rock-salt ZrN, F on the N site / DFT (r2SCAN) (remark: not checked against measurements) / isotropic elastic dipole (positive for lattice expansion): 6.5 eV
B2 RuAl [Pm-3m], S on Al's site / DFT (r2SCAN) (remark: not checked against measurements) / isotropic elastic dipole (positive for lattice expansion): -3.0 eV
fluorite-type CoSi₂, Al on the Si site / DFT (PBEsol) (remark: not checked against measurements) / isotropic elastic dipole (positive for lattice expansion): 3.7 eV
diamond cubic Si, substitutional Tc atom, energetically preferred configuration in each charge state / DFT (r2SCAN) / triply degenerate eigenvalue of the elastic dipole tensor (q = +1, EF = Ev, > 0 for dilatation of the crystal): 1.8 eV
diamond-cubic Ge [Fd3̄m, cubic], Ca interstitial, ground-state configuration along the migration path / hybrid DFT (HSE06) (remark: the same calculation in r2SCAN missed its lab check) / triply degenerate eigenvalue of the elastic dipole tensor (q = +2, EF = Ev, > 0 for dilatation of the crystal): 13.3 eV
L12 Al₃Sc, Sc vacancy / DFT (r2SCAN) (remark: not checked against measurements) / isotropic elastic dipole (positive for lattice expansion): -3.5 eV
cubic Cu [Fm3̄m, cubic], substitutional Ga atom / DFT (r2SCAN) (remark: the same calculation in PBEsol missed its lab check) / isotropic elastic dipole (positive for lattice expansion): 3.0 eV
rock-salt MgO, Pt on the Mg site, energetically preferred configuration in each charge state / hybrid DFT (HSE06) (remark: the supercell may bias an open shell's anisotropy; not checked against measurements) / isotropic elastic dipole in charge state 0 (positive for lattice expansion): 7.7 eV
fcc Ag, B interstitial, ground-state configuration along the migration path / RPBE (remark: a doubtful electronic state; the same calculation in PBEsol missed its lab check) / isotropic elastic dipole (positive for lattice expansion): 5.4 eV
fcc Co, substitutional Ir atom / DFT (PBEsol) (remark: the same calculation in RPBE missed its lab check) / isotropic elastic dipole (positive for lattice expansion): 7.4 eV
B2 NiAl [Pm3̄m, cubic], In on the Ni site / DFT (r2SCAN) (remark: not checked against measurements) / isotropic elastic dipole (positive for lattice expansion): 15.1 eV
α-Ta, substitutional Be atom / DFT (r2SCAN) (remark: the same calculation in PBEsol missed its lab check) / isotropic elastic dipole (positive for lattice expansion): -8.5 eV